Calculations on orthorhombic GeSi5 in Imm2, No. 44 (uniaxial [001] strain of +3%) with HSE06@PBE yield a calculated electronic band gap of 0.92 eV.